Simulation summary

| formula | symmetry | system | method | remark | maximum zone-center phonon frequency (no LO-TO splitting) [1/cm] |
|---|---|---|---|---|---|
| zinc orthovanadate | P-1, no. 2 | - | HSE06 hybrid DFT | without LO-TO splitting | 943 |
| Sr2PdPt intermetallic | R3m, no. 160 | on the lattice of Sr2PdCu | r2SCAN meta-GGA | without LO-TO splitting | 222 |